Computed values

Within hybrid DFT (HSE06), LiHgB3O6 (space group P21/c, no. 14) is found to have a max. Gamma-point phonon frequency (incl. LO/TO splitting) of 1592 cm^-1.